## N2 Sr2 Zn1 in I4/mmm, tetragonal, bismuth at the strontium position (BiSr), on 1 of 10 sublattice sites
PBE results
total magnetization of the cell: 0.997 μ_B
maximum spin magnetic moment on a single atom: 0.166 μ_B

## ordered Sn0.25Ge0.5Si0.25O2 in C2, monoclinic, aluminum at the germanium position (AlGe), on 1 of 4 sublattice sites
PBE results
total magnetization of the cell: 1 μ_B
maximum spin magnetic moment on a single atom: 0.167 μ_B

## N5 Sc4 Y1 in C2/m, monoclinic, carbon at the nitrogen position (CN) (next to 4 Sc and 2 Y), 6.67% C doping
r2SCAN results
remark: doubtful
total magnetization of the cell: 0.407 μ_B
maximum spin magnetic moment on a single atom: 0.179 μ_B

## Al1 Cl3, germanium at the aluminum position (GeAl) in a sheet, 25% Ge doping
BLYP results
total magnetization of the cell: 1 μ_B
maximum spin magnetic moment on a single atom: 0.203 μ_B

## InScZnO4 in R3m, neutral F interstitial, 28-atom cell
AM05 results
remark: doubtful
total magnetization of the cell: 0.465 μ_B
maximum spin magnetic moment on a single atom: 0.045 μ_B

## Mn1 N2 O6 in Pa-3, cubic, chromium at the manganese position (CrMn), on 1 of 4 sublattice sites
PBEsol results
total magnetization of the cell: 17 μ_B
maximum spin magnetic moment on a single atom: 4.450 μ_B

## Al1 As3 Ga2 in Cm, monoclinic, neutral gallium vacancy (VGa), periodic cell with 36 atoms
LDA results
remark: doubtful
total magnetization of the cell: 0.000 μ_B
maximum spin magnetic moment on a single atom: 0.000 μ_B

## Al2 In1 P3 in Cm, monoclinic, hafnium at the indium position (HfIn) (site 2 of 2), on 1 of 6 sublattice sites
PBE results
remark: doubtful: the moment doesn't fit the electron count, so bands are partly filled on this k-mesh
total magnetization of the cell: 0.750 μ_B
maximum spin magnetic moment on a single atom: 0.249 μ_B